Calculated properties

We ran DFT-HSE06 on the complex formed by vanadium on the silicon site and a fluorine interstitial defect in 4H-carborundum (4H polytype, charge -1, spin 1/2, on the hexagonal site of Si, about Cs symmetry) (remark: a mean over unlike nuclei or directions) and found that its net spin on all the C atoms is -0.10 electrons, its net spin on all the F atoms is 0.01 electrons, its net spin on all the Si atoms is 0.06 electrons and its net spin on all the V atoms is 1.04 electrons.